With DFT-r2SCAN, we obtain for Sr2Sc4As3O2 (space group I4/mmm, No. 139) a real relative permittivity (n² − k²) at 633 nm of 3.1 and a dielectric loss factor ε″ at 633 nm wavelength of 2.7.
With DFT-r2SCAN, we obtain for YRh4Ga3 (space group R-3m, No. 166) a real relative permittivity (n² − k²) at 633 nm of 3.4 and a dielectric loss factor ε″ at 633 nm wavelength of 22.